Q: What does DFT-r2SCAN give for zinc fluorozirconate [#163]?
A: The volume per atom is 13.6 Å³ per atom.

Q: What does DFT-r2SCAN give for IrPd₃ [#221]?
A: The unit cell dimension a is 3.890 angstrom, the ρ is 14.43 g/cm^3 and the ⟨dNN⟩ is 2.751 angstrom.

Q: What does SevenNet-0 (machine-learned potential) give for Ba2UZnO6 [Fm-3m]?
A: The volume per atom is 15.3 Å³ per atom.

Task: estimate the DFT-HSE06 result for D022 VAl3 [I4/mmm].
Answer: DOS within ~0.2 eV of EF 0.116 states/eV per atom

Q: What does DFT-r2SCAN give for RbBeP [#194]?
A: The volume per atom is 22.4 Å³ per atom.

Task: estimate the LDA+SOC result for Sb₄Te₃ [#166] (-3% [11-20] uniaxial strain) (remark: doubtful: it relaxed to a cell whose proportions differ from the given one's by over 8%).
Answer: volume per atom 30.1 Å³ per atom

Q: What does DFT-HSE06 give for Cd6Se5Te [P-3m1] (remark: doubtful: it includes the strain energy of another functional's geometry)?
A: The ΔEf is -0.55 eV atom⁻¹.

Task: estimate the MACE-MPA-0 (machine-learned potential) result for Zr2FeSi3 [P63/mmc].
Answer: ΔEf -0.63 eV atom⁻¹

Task: estimate the DFT-PBEsol result for cubic spinel cobalt ferrite (1.5 GPa) (remark: doubtful).
Answer: volume per atom 9.1 Å³ per atom

Q: What does DFT-PBEsol give for Mg₄La₄Al₃CdIn₄ [#215]?
A: The computed band gap is 0.00 eV.

Task: estimate the DFT-r2SCAN result for Mg3CdO4 [R-3m] (remark: doubtful).
Answer: harmonic mean of the directional hole effective masses 1.037 mₑ

Task: estimate the DFT-PBEsol result for Li₃AgSc₄Se₈ [#164].
Answer: electron band mass 0.40 mₑ

Q: What does DFT-PBEsol give for Pt2Ni2CuRu3 [I4mm]?
A: The volume per atom is 12.9 Å³ per atom.

Task: estimate the LMBJ result for ordered NaSe₀.₅S₀.₅ [#186] (-0.8% biaxial strain parallel to (10-10)) (remark: doubtful).
Answer: harmonic mean of the directional hole effective masses 1.343 mₑ

Q: What does DFT-HSE06 give for Sr₃Lu₂O₅Te [#123]?
A: The ΔEf is -2.99 eV atom⁻¹.

Task: estimate the SevenNet-0 (machine-learned potential) result for RuFeNi₄ [#47] (remark: without LO-TO splitting).
Answer: highest-frequency Γ mode without LO–TO splitting 251 cm^-1

Q: What does PET-OMat-S (machine-learned potential) give for ordered In₀.₇₅Ga₀.₂₅As₀.₅Sb₀.₅ [#38] (+2% biaxial strain parallel to (010))?
A: The strain energy per atom is 6.661 meV per atom and the direction-averaged in-plane stress σip (positive for tension) is 1.654 GPa.

Q: What does SevenNet-0 (machine-learned potential) give for Al₂Si₂O₇ [#11]?
A: The polycrystalline shear modulus in the Voigt-Reuss-Hill approximation is 71.39 GPa, the polycrystalline Young's modulus (Hill) is 175.2 GPa, the Poisson's ratio (Voigt–Reuss–Hill average) is 0.227, the polycrystalline longitudinal sound velocity is 7.979 km/s, the polycrystalline transverse sound velocity is 4.741 km/s and the Debye temperature from elastic constants is 712.5 K.

Q: What does RPA@PBEsol give for VNi [#123] (remark: doubtful: it includes the strain energy of another functional's geometry)?
A: The ΔEf is -0.15 eV atom⁻¹.

Q: What does DFT-PBEsol give for Cd3PCl3 [Pm] (remark: without LO-TO splitting)?
A: The highest-frequency Γ mode without LO–TO splitting is 356 cm^-1.

Task: estimate the DFT-r2SCAN result for PbMg₂SeTe₂ [#8] (in the PbCd₂SeTe₂ lattice).
Answer: ⟨dNN⟩ 2.757 angstrom and mean Mg-site bond distance (CN = 4) 2.760 angstrom

Task: estimate the DFT (LDA) result for ordered LaTa₀.₅Nb₀.₅N₂O [#6].
Answer: electron band mass 1.04 mₑ

Q: What does DFT-PBEsol give for FeCoPd [Pnma]?
A: The ρ is 9.962 g/cm^3, the ⟨dNN⟩ is 2.494 angstrom, the unit cell dimension a is 4.412 angstrom, the lattice parameter b is 4.143 angstrom, the c-axis lattice parameter is 8.069 angstrom and the mean Pd-site bond distance (CN = 12) is 2.616 angstrom.

Task: estimate the DFT-PBEsol result for ordered Hf₀.₂Zr₀.₈N [#139] (+2.4% biaxial strain parallel to (001)).
Answer: DOS within ~0.2 eV of EF 0.337 states/eV per atom, strain energy per atom 24.16 meV per atom and direction-averaged in-plane stress σip (positive for tension) 13.26 GPa